Simulation summary

BaSrCa2Zr2Ti2O12 in R3m, #160 | rigid-ion Morse (force field) (remark: doubtful: the cell and its end members may not have kept one structure) | ΔE_mix vs. R3m BaSr3Zr2Ti2O12 and R3m BaCa3Zr2Ti2O12: 3.440 meV per atom